Calculated properties

## gaseous HfI2⁺, doublet, cation of: hafnium diiodide
ωB97X-D3(BJ) results
ZPE correction: 0.035 eV

## gaseous GeHCl⁺, doublet, cation of: chlorogermylene
ωB97X-D3(BJ) results
ZPE correction: 0.186 eV

## gaseous CS2⁺, doublet, cation of: carbon disulfide
ωB97X-D3(BJ) results
ZPE correction: 0.160 eV

## gaseous Ge(CH2tBu)Cl3, name: trichloro(neopentyl)germane
ωB97X-D3(BJ) results
ZPE correction: 4.241 eV

## gaseous PtO(OH)2, name: dihydroxooxoplatinum
ωB97X-D3(BJ) results
ZPE correction: 0.859 eV
lowest normal-mode frequency (harmonic): 186 cm-1
highest harmonic frequency: 3797 cm-1

## gaseous Se(SiMe3)Cl, name: chloro(trimethylsilyl)selenium
ωB97X-D3(BJ) results
ZPE correction: 3.103 eV

## gaseous Hf(NMe2)2⁺, doublet, cation of: bis(dimethylamido)hafnium
ωB97X-D3(BJ) results
ZPE correction: 4.469 eV

## gaseous SnH(SiH3)⁺, doublet, rearranged, cation of: hydrido(silyl)tin
ωB97X-D3(BJ) results
ZPE correction: 0.888 eV
lowest normal-mode frequency (harmonic): 160 cm-1
highest harmonic frequency: 2357 cm-1

## gaseous PH2(vinyl), name: vinylphosphine
ωB97X-D3(BJ) results
ZPE correction: 1.650 eV
lowest normal-mode frequency (harmonic): 143 cm-1
highest harmonic frequency: 3238 cm-1

## gaseous HOCO⁺, singlet, cation of: hydroxyformyl radical
ωB97X-D3(BJ) results
ZPE correction: 0.591 eV

## gaseous Sb(vinyl)2, name: divinylantimony
ωB97X-D3(BJ) results
ZPE correction: 2.276 eV

## gaseous BaMe, name: methylbarium
ωB97X-D3(BJ) results
ZPE correction: 0.882 eV
lowest normal-mode frequency (harmonic): 357 cm-1
highest harmonic frequency: 3024 cm-1

## gaseous ReO2Cl, name: chlorodioxorhenium
ωB97X-D3(BJ) results
ZPE correction: 0.200 eV

## gaseous Ru(MeCp)H, name: hydrido(methylcyclopentadienyl)ruthenium
ωB97X-D3(BJ) results
ZPE correction: 3.242 eV

## gaseous GeClI3, name: chlorotriiodogermane
ωB97X-D3(BJ) results
ZPE correction: 0.106 eV
lowest normal-mode frequency (harmonic): 62 cm-1
highest harmonic frequency: 445 cm-1

## gaseous GeH3(OtBu)⁺, doublet, cation of: (tert-butoxy)germane
ωB97X-D3(BJ) results
ZPE correction: 4.041 eV

## gaseous BClBr2⁺, doublet, cation of: dibromochloroborane
ωB97X-D3(BJ) results
ZPE correction: 0.175 eV

## gaseous Al(iBu)Cl2⁻, doublet, anion of: dichloro(isobutyl)aluminium
ωB97X-D3(BJ) results
ZPE correction: 3.380 eV

## gaseous Mo(cod)(CO)⁻, doublet, anion of: carbonyl(1,5-cyclooctadiene)molybdenum
ωB97X-D3(BJ) results
ZPE correction: 5.099 eV

## gaseous SnMe, name: methyltin
ωB97X-D3(BJ) results
ZPE correction: 0.923 eV
lowest normal-mode frequency (harmonic): 476 cm-1
highest harmonic frequency: 3140 cm-1

## gaseous i-Si4H10, name: isotetrasilane
ωB97X-D3(BJ) results
ZPE correction: 2.306 eV

## gaseous MoO(OMe), name: methoxooxomolybdenum
ωB97X-D3(BJ) results
ZPE correction: 1.212 eV
lowest normal-mode frequency (harmonic): 51 cm-1
highest harmonic frequency: 3122 cm-1

## gaseous AlH(AsH3)⁺, doublet, cation of: (arsine)hydridoaluminium
ωB97X-D3(BJ) results
ZPE correction: 0.835 eV
lowest normal-mode frequency (harmonic): 59 cm-1
highest harmonic frequency: 2393 cm-1

## gaseous RhCp(C4H6)⁻, doublet, anion of: (butadiene)(cyclopentadienyl)rhodium
ωB97X-D3(BJ) results
remark: the ion is at best metastable
ZPE correction: 4.570 eV

## gaseous SiFBr2I⁻, doublet, anion of: dibromofluoroiodosilane
ωB97X-D3(BJ) results
ZPE correction: 0.147 eV
lowest normal-mode frequency (harmonic): 45 cm-1
highest harmonic frequency: 823 cm-1

## gaseous MoO2Cl2(OH2)⁺, doublet, cation of: aquadichlorodioxomolybdenum
ωB97X-D3(BJ) results
ZPE correction: 0.942 eV
lowest normal-mode frequency (harmonic): 68 cm-1
highest harmonic frequency: 3844 cm-1

## gaseous CFBrI⁻, singlet, anion of: bromofluoroiodomethyl radical
ωB97X-D3(BJ) results
ZPE correction: 0.156 eV

## gaseous Ir(N2), name: (dinitrogen)iridium
ωB97X-D3(BJ) results
ZPE correction: 0.223 eV

## gaseous SiH2(NEt2)2, name: bis(diethylamino)silane (BDEAS)
ωB97X-D3(BJ) results
ZPE correction: 8.131 eV

## gaseous Me-amd⁺, singlet, rearranged, cation of: the neutral radical of the N,N'-dimethylacetamidinato ligand
ωB97X-D3(BJ) results
ZPE correction: 3.516 eV

## gaseous Hacac⁻, doublet, anion of: acetylacetone (enol)
ωB97X-D3(BJ) results
remark: more diffuse functions might bind the anion more; the ion is at best metastable
ZPE correction: 3.242 eV

## gaseous CrO2Cl⁺, singlet, cation of: chlorodioxochromium
ωB97X-D3(BJ) results
ZPE correction: 0.239 eV